Pm-3m ZrRh3 (100) on I41/amd BaCu2O2 (001), coincidence cell 2
functional: r²SCAN+rVV10
shortest distance across: 2.06 Å
interface dipole: 2.65 eV

Cmcm ZrTe5(010) on P-6m2 WC(10-11)
functional: r²SCAN+rVV10
work of separation: 1.54 J/m²
shortest distance across: 2.71 Å
contact potential: 0.337 eV

P4/nmm Bi2OS2 (001) on P-3m1 HfSe2 (0001)
functional: r²SCAN+rVV10
work of separation: 0.297 J/m²
shortest distance across: 3.51 Å
interface dipole: -7.7e-05 eV

Pt3Sn(111) on WO3(001) (monoclinic tungsten trioxide structure)
functional: r²SCAN+rVV10 with HSE06 band edges
electron barrier: 0.350 eV

C2/m Nb6C5(021) on P42/mnm MgF2(101)
functional: r²SCAN+rVV10
shortest distance across: 2.12 Å
interface dipole: 0.166 eV

I41/amd Sn (100) on I41/amd YSi2 (103)
functional: r²SCAN+rVV10
work of separation: 1.03 J/m²
shortest distance across: 2.70 Å
contact potential: -0.183 eV

TaRh4Al5 (space group P4/mmm)
functional: r2SCAN
shear modulus: 109 GPa
Young's modulus: 277 GPa

Fd-3m Lu2Ti2O7 (110)/Fm-3m Rb2PtCl6 (110)
functional: r²SCAN+rVV10 with HSE06 band edges
valence offset (film less substrate): 0.635 eV
conduction offset (film less substrate): 1.89 eV

interface between a-Zr0.6Al0.4O1.8 and GaN
functional: r2SCAN
remark: a learned potential made the glass
insulator density: 4.51 g/cm³
insulator's optical permittivity: 3.83

Fd-3m MgAl2O4 (100)/P42/nmc ZrO2 (001)
functional: r²SCAN+rVV10 with HSE06 band edges
valence offset (film less substrate): -0.943 eV
conduction offset (film less substrate): 0.635 eV

AlxGa1−xN (x = 0.0625)/AlxGa1−xN (x = 0.6875) (substrate: GaN(10−10))
functional: HSE06+SOC
electron barrier from the first layer into the second: 0.628 eV
calculated first layer's gap: 3.32 eV
calculated second layer's gap: 4.28 eV

LaOI/PbFI vdW heterojunction
functional: r²SCAN+rVV10 with HSE06 band edges
electron barrier from the lower sheet into the upper: 1.67 eV

P63/mmc Hf2S(0001) on R3m InSe(0001)
functional: r²SCAN+rVV10
shortest distance across: 2.67 Å
interface dipole: -1.17 eV

F-43m InSb (110)/I-42d CuInS2 (110)
functional: r²SCAN+rVV10 with HSE06 band edges
valence offset (film less substrate): 0.968 eV
conduction offset (film less substrate): -0.132 eV

I4/mmm WSi2 (001)/Pnma SrV2O6 (100)
functional: r²SCAN+rVV10 with HSE06 band edges
remark: this method failed a lab check: a barrier's change between two metals on one substrate
electron barrier: 0.491 eV
hole barrier: 3.71 eV

InxGa1−xSb (x = 0.25)/InxAl1−xSb (x = 0.25) (substrate: In0.125Al0.875Sb(001))
functional: HSE06+SOC
electron barrier from the first layer into the second: 0.767 eV
hole barrier from the first layer into the second: 0.318 eV
calculated first layer's gap: 0.323 eV
calculated second layer's gap: 1.41 eV

BaO (001) covered by Ru (0001)
functional: r²SCAN+rVV10 with HSE06 band edges
electron barrier: 1.47 eV

CuAu(101) on InTaO4(−111) (wolframite structure)
functional: r²SCAN+rVV10
spacing: 1.79 Å

SnS/SnSe2 vdW heterojunction
functional: r²SCAN+rVV10
remark: unreliable, as it has next to no gap
binding energy: 18.2 meV/Å²
spacing: 3.31 Å
interface dipole: -0.556 eV

Pnma Ni3B (011) on P4/nmm ZrSiS (001)
functional: r²SCAN+rVV10
work of separation: 1.97 J/m²
shortest distance across: 2.11 Å
contact potential: 0.126 eV

La0.5Bi0.5Ga0.5Y0.5O3/SrHfO3 on KTaO3(001)
functional: a dielectric-dependent hybrid+SOC
remark: this method failed a lab check: barrier for electrons
electron barrier from the first layer into the second: 1.10 eV

I41md TaAs (101)/P31c Ge3N4 (10-10)
functional: r²SCAN+rVV10 with HSE06 band edges
remark: this method failed a lab check: a barrier's change between two metals on one substrate
electron barrier: 1.68 eV
hole barrier: 2.14 eV

Pm-3m ScPt3 (111) on Pm-3m YB6 (111)
functional: r²SCAN+rVV10
work of separation: 4.48 J/m²
shortest distance across: 2.21 Å
contact potential: 0.587 eV

I4/mmm Ba2SnO4 (001) on Fddd SrN6 (011)
functional: r²SCAN+rVV10
work of separation: 0.302 J/m²
shortest distance across: 2.77 Å
interface dipole: -0.769 eV